First-principles data

With r²SCAN+U, we obtain for Fe3(BO3)2 (Pnnm) a largest altermagnetic band splitting of 0.04 eV, a mean altermagnetic band splitting of 0.010 eV and an energy by which the lowest altermagnetic ordering is favored over its best non-AM competitor of 0.3 meV per magnetic atom.
Calculations on FeMnF6 (#15) with r²SCAN+U yield a largest altermagnetic band splitting of 0.33 eV, a mean altermagnetic band splitting of 0.120 eV and an energy by which the lowest altermagnetic ordering is favored over its best non-AM competitor of 2.9 meV per magnetic atom.
Calculations on LaMoO3 (R-3c) with r²SCAN+U yield a largest altermagnetic band splitting of 0.13 eV, a mean altermagnetic band splitting of 0.027 eV and an energy by which the lowest altermagnetic ordering is favored over its best non-AM competitor of 31.2 meV per magnetic atom.
With r²SCAN+U, we obtain for NiFeHTeO6 (P21) a largest altermagnetic band splitting of 0.29 eV, a mean altermagnetic band splitting of 0.058 eV and an energy by which the lowest altermagnetic ordering is favored over its best non-AM competitor of 7.3 meV per magnetic atom.
With r²SCAN+U, we obtain for CoFe3V2O10 (P21/c) a largest altermagnetic band splitting of 0.09 eV, a mean altermagnetic band splitting of 0.007 eV and an energy by which the lowest altermagnetic ordering is favored over its best non-AM competitor of 8.0 meV per magnetic atom.
Calculations on VCuKF7 (#15) with r²SCAN+U yield a largest altermagnetic band splitting of 0.31 eV, a mean altermagnetic band splitting of 0.069 eV and an energy by which the lowest altermagnetic ordering is favored over its best non-AM competitor of 0.2 meV per magnetic atom.
With r²SCAN+U, we obtain for rhombohedral FeBiO3 a largest altermagnetic band splitting of 0.29 eV, a mean altermagnetic band splitting of 0.052 eV and an energy by which the lowest altermagnetic ordering is favored over its best non-AM competitor of 58.6 meV per magnetic atom.